Q: What does r2SCAN+rVV10 give for FeTa2Te6 [C2/m]?
A: The density is 7.79 g/cm³, the cohesive energy is 4.32 eV/atom and the states at Fermi level is 0.129 per eV per atom.

Q: What does r2SCAN+U+rVV10 give for CoHfSnO6 [Pna21]?
A: The calculated least direct gap is 1.33 eV.

Q: What does r²SCAN give for Mo3Ga2B4 [Pmmm]?
A: The net moment is 0.0 μB per atom.

Task: estimate the r²SCAN result for Ca3ZrO5 [P63/mmc].
Answer: net moment 0.0 μB per atom

Q: What does r²SCAN give for MnTiTe2 [R-3m]?
A: The bulk modulus is 54 GPa.

Task: estimate the r²SCAN result for TiCrB4 [P6/mmm] (no spin).
Answer: energy of formation -0.7 eV per atom

Q: What does r²SCAN give for KNaRu2O6 [P4/mmm]?
A: The density is 5.24 g/cm³, the energy above competing phases is 77 meV/atom and the cohesive energy is 4.50 eV/atom.

Task: estimate the r²SCAN result for Mg5Cu2As4 [P-4m2].
Answer: shear modulus 37 GPa and Young's modulus 94 GPa

Task: estimate the r2SCAN+rVV10 result for CdSn2As2 [F222].
Answer: volume 29 Å³ per atom

Task: estimate the r²SCAN result for Al54Nb13W14O81 [P321].
Answer: net moment 0.0 μB per atom

Q: What does r2SCAN+rVV10 give for Ag2TiNbS4 [P21/m]?
A: The net moment is 0.0 μB per atom.

Task: estimate the r²SCAN result for Zr4W4Re5 [C2/m].
Answer: energy of formation -0.3 eV per atom

Q: What does r2SCAN+rVV10 give for Sc2VTe5 [Pc]?
A: The largest atomic moment is 2.43 μB, the magnetisation is 0.00 T and the lead of parallel spins over the best other order is -21 meV per magnetic atom.

Task: estimate the r²SCAN result for a (101) slab of CrMnAlC [Pmma].
Answer: surface energy 2.0 J/m²

Q: What does PBEsol+DMFT at 600 K with a fixed double counting give for FePtSi2 [Pmc21] (double counting: fixed, bands: pbesol, kelvin: 600)?
A: The magnetic ions' share of the states at the poorer edge of the gap by DMFT, taken as 0 if there is no gap or a wide band sets it is 0.00 %.

Task: estimate the r2SCAN+rVV10 result for a (101) slab of Mg2BiI [I-42d] (remark: may be polar).
Answer: surface energy 0.4 J/m²

Task: estimate the r2SCAN+rVV10 result for Cu3(AsO4)2 [P-1].
Answer: largest atomic moment 0.69 μB, magnetisation 0.00 T and lead of parallel spins over the best other order -20.1 meV per magnetic atom

Task: estimate the r²SCAN result for ThZr3Pt4 [Pmm2].
Answer: bulk modulus 160 GPa

Task: estimate the r2SCAN+U result for ZrTiO3 [P212121].
Answer: density 5.14 g/cm³ and energy above competing phases 49 meV/atom

Task: estimate the r²SCAN result for Pb3In4O12 [R3].
Answer: volume 13 Å³ per atom

Task: estimate the G0W0@HSE06 result for K2TlBi2F10 [P4/m] (start: HSE06).
Answer: least direct gap by G0W0 from HSE06 5.55 eV and excess of the least direct gap over the band gap by G0W0 from HSE06 0.15 eV

Task: estimate the r²SCAN result for LaCuZrN2 [P-1].
Answer: energy of formation -1.3 eV per atom

Q: What does r²SCAN give for Be13Si3B6C2 [P1]?
A: The bulk modulus is 171 GPa.

Q: What does r²SCAN give for Ti3CdC2 [R-3m]?
A: The energy of formation is -0.7 eV per atom.

Task: estimate the r2SCAN+U result for MnCrOF2 [P-1].
Answer: net moment 0.0 μB per atom

Task: estimate the r2SCAN+rVV10 result for BiSb2Se5 [P21/m].
Answer: calculated band gap 0.7 eV

Q: What does r²SCAN give for Y2Mg3C3 [P21/m] (no spin)?
A: The energy of formation is -0.2 eV per atom.

Q: What does G0W0@r2SCAN (with r2SCAN's spin-orbit coupling added) give for KSbTeSe [P21/m]?
A: The calculated least direct gap by G0W0 with spin-orbit coupling is 0.59 eV and the calculated excess of the least direct gap over the band gap by G0W0 with spin-orbit coupling is 0.01 eV.

Task: estimate the r²SCAN result for Cd2BeO3 [Pmc21].
Answer: energy of formation -1.8 eV per atom

Q: What does r2SCAN+rVV10 give for TiMn3RuP4 [Pmc21]?
A: The energy of formation is -0.7 eV per atom.

Task: estimate the r²SCAN result for Li2Pd5Te [I4/mmm].
Answer: shear modulus 48 GPa and Young's modulus 126 GPa

Task: estimate the r²SCAN result for CaAu3BiF2 [P-4m2].
Answer: density 10.41 g/cm³, energy above competing phases 225 meV/atom, cohesive energy 3.94 eV/atom and states at Fermi level 0.20 per eV per atom